DFT results

Mo(110), with half a layer of O in threefold hollows (2×1), surface Mo atom (bonded to 2 O and 10 Mo, and to Cl of the adsorbate; 1.1 Å below the adsorbate-free surface's top heavy atom) beside reacted HCl (split into Cl (on Mo) and H (on Mo)), coverage 0.89 per nm² / r2SCAN on r2SCAN+rVV10 geometries (remark: other products may be lower) / net Bader charge of the molybdenum atom in the ground state: 0.74 e / Mo Bader charge (core-hole state, incl. hole charge): 0.28 e